When the reaction C3H9Si* + H2O → C3H10OSi + H* at a full inhibitor layer of (dimethylamino)trimethylsilane (bound by SiMe3(NMe2) + H* → SiC3H9* + C2H7N; 2.8 per nm²) on Cu2O(100) with 5.6 bridging OH per nm² (a model of copper's native oxide) (1.43 nm² cell, gas at 10 Pa) is calculated with transition-state theory on optB88-vdW//r²SCAN+rVV10 (remark: r2SCAN+rVV10 missed its lab check on layers' densities and losses; with estimated vibrations), the log10 of the rate constant from the adsorbed state in s⁻¹ at 250 °C is 2.4.

We ran transition-state theory on HSE06-D3(BJ)//r²SCAN+rVV10 on the reaction Ru(C5H5)(CO)2* + H2 → RuH(CO)2* + CpH on amorphous SiO2 with 4.1 OH per nm², carrying the product of O-H* + RuCpEt(CO)2 → O-Ru(C5H5)(CO)2* + C2H6 (1.45 nm² cell, gas at 10 Pa) (remark: not checked against measurements; one patch of a glass that a learned potential made; the precursor's own reaction is doubtful; the slab has a lower form; with estimated vibrations) and found that its log10 of the rate constant from the adsorbed state in s⁻¹ at 250 °C is -6.4.

We ran transition-state theory on optB88-vdW//r²SCAN+rVV10 on the reaction Hf(NMe2)4 → C8H23HfN4* + H* (by C-H scission; Hf(NMe2)4 = tetrakis(dimethylamido)hafnium) at a full inhibitor layer of butylamine (bound by BuNH2 → C4H10N* + ½ H2; 2.5 per nm²) on bare Ru(0001) (1.57 nm² cell, gas at 10 Pa) (remark: not checked against measurements; with estimated vibrations) and found that its log10 of the rate constant from the adsorbed state in s⁻¹ at 250 °C is -1.9.

When the reaction [C5H13O2Si]* + Ru(EtCp)2 → EtCp* + [C5H13O2Si]Ru(EtCp)* (Ru(EtCp)2 = bis(ethylcyclopentadienyl)ruthenium) at a full inhibitor layer of trimethoxy(propyl)silane (bound by Si(nPr)(OMe)3 + H* → SiC5H13O2* + CH4O; 2.5 per nm²) on amorphous HfO₂ with 6.7 OH/nm² (1.19 nm² cell, gas at 10 Pa) is calculated with transition-state theory on optB88-vdW//r²SCAN+rVV10 (remark: not checked against measurements; from a constrained structure, not a true saddle; one patch of a glass that a learned potential made; with estimated vibrations), the log10 of the rate constant from the adsorbed state in s⁻¹ at 250 °C is -35.7.